Computed values

Q: What does DFT (r2SCAN) give for an O atom (bonded to 3 In and 1 Ga; 3.56 Å from the defect) at interstitial H (charge -1; as a hydroxyl; nearest metals Ga at 2.4 Å, In at 2.5 Å, Zn at 2.6 Å, In at 2.7 Å and Zn at 2.7 Å) in amorphous phase of InGaZnO4 (270 K/ps quench) (remark: not checked against measurements; a learned potential made the glass; it may ionize in a larger cell; metals trap two of the electrons, and in HSE06 such forms are almost never as stable as charge +1; includes a lasting rearrangement of the glass; without the cell's charged background, about 0.2 eV higher per unit of positive charge; with the core hole its sign may differ)?
A: The initial-state oxygen 1s core-electron binding energy minus its mean value in the film without defects is 0.16 eV and the initial-state chemical shift of the O 1s XPS binding energy from the same atom's defect-free value is 0.09 eV.